HSE06 run on K2Te (Fm-3m), at 2 GPa finished: calculated VBM–CBM gap = 3.10 eV
WC run on tetragonal lead titanium oxide (P4mm), +1.2% biaxial strain in the (100) plane finished: energy relative to the unstrained structure = 2.036 meV per atom, mean in-plane stress σ_∥ (positive = tensile) = 2.178 GPa
PBE run on trigonal Mn2Ni3Sb (P-3m1) finished: ΔH_f = -0.07 eV atom⁻¹
HSE06@PBE run on cubic tin(IV) sulfide (Fd-3m) finished: calculated E_g^dir = 2.035 eV [lab value: SnS2 (CdI2 type, P-3m1): smallest direct gap 2.88 eV (single crystal, forbidden direct transitions, optical absorption)]
MACE-MPA-0 (machine-learned potential) run on cubic zinc chromite (Fd-3m), +1.2% biaxial strain in the (001) plane (remark: not the ground state) finished: energy relative to the unstrained structure = 2.067 meV per atom, mean in-plane stress σ_∥ (positive = tensile) = 2.548 GPa
MACE-MPA-0 (machine-learned potential) run on Ta2Nb2CN3 (C2/m) finished: V/N = 10.9 A^3/atom
MACE-MPA-0 (machine-learned potential) run on InGa6Sb7 (Imm2), +0.75% uniaxial strain along [010] finished: energy relative to the unstrained structure = 0.344 meV per atom, axial stress under uniaxial loading (tensile positive) = 0.478 GPa
PBEsol run on rutile titania (P4_2/mnm), -2% uniaxial strain along [100] finished: energy relative to the unstrained structure = 1.761 meV per atom, axial stress under uniaxial loading (tensile positive) = -2.606 GPa